DFT results

HSE06 (relaxed in HSE06) predicts that interstitial hydrogen in amorphous indium gallium oxide (In:Ga = 3:1) (180-atom model no. 1, E_F = E_CBM, chemical potential from ½H2) (remark: a learned potential made the glass; the activation energy is too high, to judge by measurements) has a combined formation (lowest) and long-range migration energy, E_f + E_b, in the +1 charge state of -0.08 eV.